Simulation summary

Crystal & Space group & Method & Magnetic moment [μB/atom] \\
\hline
potassium perrhenate & I4_1/a & r2SCAN+rVV10 & 0.0 \\